With r²SCAN, we obtain for arsenopyrite-type IrN2 (uniaxial strain ∥ [010]: -2.4%) (remark: without LO-TO splitting) an ω_max(Γ) of 896 1/cm.
With r²SCAN, we obtain for AgLa5 (P4/mmm, No. 123) ((110) biaxial strain, ε∥ = +3%, ε⊥ = 0) (remark: without LO-TO splitting) an ω_max(Γ) of 90 1/cm.
With PET-OMat-S (machine-learned potential), we obtain for AlNiSc2 (P4/mmm, No. 123) (remark: without LO-TO splitting) an ω_max(Γ) of 269 1/cm.
With r²SCAN, we obtain for Hf3N4 (C2/m, No. 12) (-1.5% (001) biaxial strain) (remark: without LO-TO splitting) an ω_max(Γ) of 777 1/cm.
With GGA-PBEsol, we obtain for KBrCl2 (R-3m, No. 166) (remark: without LO-TO splitting) an ω_max(Γ) of 277 1/cm.
Calculations on Ni5Mo (Cmmm, No. 65) (at 4 GPa) with HSE (remark: without LO-TO splitting) yield an ω_max(Γ) of 284 1/cm.
Calculations on In2TlCsI4 (P2/m, No. 10) with r²SCAN (remark: without LO-TO splitting) yield an ω_max(Γ) of 77 1/cm.
Calculations on stannite Cu2CdSiTe4 (I-42m) (+1.5% biaxial strain in the (001) plane, other dimensions held) with B3LYP+SOC (remark: without LO-TO splitting) yield an ω_max(Γ) of 329 1/cm.
Calculations on Sr2RaSe3 (P-3m1, No. 164) with r2SCAN+D3(BJ)-ATM (remark: without LO-TO splitting) yield an ω_max(Γ) of 181 1/cm.
Calculations on CV2 (P-3m1, No. 164) with HSE (remark: without LO-TO splitting) yield an ω_max(Γ) of 704 1/cm.
With PET-OMAD-S (machine-learned potential), we obtain for HfPbK2Te4 (P2/m, No. 10) (remark: without LO-TO splitting) an ω_max(Γ) of 147 1/cm.
With r²SCAN, we obtain for rock-salt PbSe (-3.6% strain along the [111] axis, no transverse cell relaxation) (remark: without LO-TO splitting) an ω_max(Γ) of 60 1/cm. In experiments on unstrained PbSe (Fm-3m), the zone-centre TO phonon is 44 cm⁻¹ (300 K).
Calculations on Ga2FeSi (P63/mmc, No. 194) (-2.4% (0001) biaxial strain) with HISS (remark: without LO-TO splitting) yield an ω_max(Γ) of 450 1/cm.
Calculations on beta-SeO2 ((001) biaxial strain, ε∥ = +1.6%, ε⊥ = 0) with PET-OMat-S+D3(BJ) (machine-learned potential) (remark: without LO-TO splitting) yield an ω_max(Γ) of 890 1/cm.
With r²SCAN, we obtain for KAuF6 (R-3) (remark: without LO-TO splitting) an ω_max(Γ) of 623 1/cm.
With GFN1-xTB (tight binding), we obtain for omega-Nb (P6/mmm, No. 191) (uniaxial strain ∥ [1-100]: -1.5%) (remark: without LO-TO splitting) an ω_max(Γ) of 140 1/cm.